DFT results

1. CoAg (11-20) surface in P-6m2, #187, t_film = 5.4 Å: GGA-PBE work function 4.26 eV
2. LiCo3Fe3Si2Ge2 in R3m: PET-OMat-S (machine-learned potential) elastic constant C44 57.30 GPa, highest zone-centre vibration of the computed cell 512.5 cm⁻¹, energy of mixing from LiCo3Fe3Ge4 and LiCo3Fe3Si4 in the R3m structure 8.257 meV/atom, Poisson's ratio (Hill average) 0.294, longitudinal speed of sound in a polycrystal 6.112 km/s, transverse speed of sound in a polycrystal 3.304 km/s